Calculated properties

| Formula | Case | Theory | Remark | Energy of the singlet relative to the triplet [kJ/mol] |
|---|---|---|---|---|
| gaseous RhCl2I | - | PBE0-D3(BJ)//ωB97X-D3(BJ) | - | 18.6 |
| gaseous Rh(MeCp) | - | PW6B95-D3(BJ)//ωB97X-D3(BJ) | the singlet is spin-contaminated, so the true gap may be twice this | 24.5 |
| gaseous Mo(OHCH2O)(OH)I2 | - | PW6B95-D3(BJ)//ωB97X-D3(BJ) | the singlet is spin-contaminated, so the true gap may be twice this | 34.6 |
| gaseous Ir(MeCp) | - | r2SCAN-D4//ωB97X-D3(BJ) | strong spin-orbit coupling is left out | 26.0 |
| gaseous RhCl(PF3) | - | PW6B95-D3(BJ)//ωB97X-D3(BJ) | the singlet is spin-contaminated, so the true gap may be twice this | 21.1 |
| gaseous Mo(NH2O)(OH)I2 | - | PBE0-D3(BJ)//ωB97X-D3(BJ) | the singlet is spin-contaminated, so the true gap may be twice this | 34.6 |
| gaseous Co(acac)(C4H6) | C4H6: butadiene, acac: acetylacetonato | ωB97M(2)//PBE0-D3(BJ) | a ground state's spin is unsure | -80.0 |
| gaseous W(SiH3O)(OH)Cl2 | - | r2SCAN-D4//ωB97X-D3(BJ) | strong spin-orbit coupling is left out | 18.8 |
| gaseous Mo(OH)2Br2 | - | PBE0-D3(BJ)//ωB97X-D3(BJ) | the singlet is spin-contaminated, so the true gap may be twice this | 35.6 |
| gaseous PtOCl2(CO) | - | ωB97M-V//ωB97X-D3(BJ) | the singlet is spin-contaminated, so the true gap may be twice this; strong spin-orbit coupling is left out | 37.9 |
| gaseous RhOCl(PF3) | - | PW6B95-D3(BJ)//ωB97X-D3(BJ) | the singlet is spin-contaminated, so the true gap may be twice this | 25.8 |
| gaseous Ir(CH3)Cl2 | - | PW6B95-D3(BJ)//ωB97X-D3(BJ) | the singlet is spin-contaminated, so the true gap may be twice this; strong spin-orbit coupling is left out | 25.4 |